Computed values

WAsBr [Pm, no. 6], two-dimensional structure, layer number N = 1 by rev-vdW-DF2 (remark: doubtful) => density of states within about 0.2 eV of the Fermi level 0.310 states/eV per atom
lithium-intercalated graphite (LiC6), (10-10) slab, thickness t = 14.9 Å by PBE+D3 => density of states within about 0.2 eV of the Fermi level 0.248 states/eV per atom
Ti2CN(10-10) surface [R-3m, no. 166], thickness t = 5.2 Å by DFT (PBEsol) => density of states within about 0.2 eV of the Fermi level 0.653 states/eV per atom
AuNa2(101) surface [I4/mcm, no. 140], thickness t = 6.6 Å by DFT (PBEsol) => density of states within about 0.2 eV of the Fermi level 0.294 states/eV per atom
W2CO [P3m1] by r2SCAN meta-GGA => density of states within about 0.2 eV of the Fermi level 0.325 states/eV per atom, mean Fermi velocity 2.974 10⁵ m/s
NiTiSi2 [Pmn21, no. 31] by vdW-DF-cx => density of states within about 0.2 eV of the Fermi level 0.353 states/eV per atom
ordered NbAs0.5P0.5(010) surface [Imm2, no. 44], thickness t = 8.5 Å by DFT (PBE) => density of states within about 0.2 eV of the Fermi level 0.714 states/eV per atom
Al2CoRh(110) surface [P4/mmm, no. 123], thickness t = 4.2 Å by DFT (PBE) => density of states within about 0.2 eV of the Fermi level 0.980 states/eV per atom, spin polarisation near the Fermi level -41.87 %, largest spin moment on one atom 0.893 μB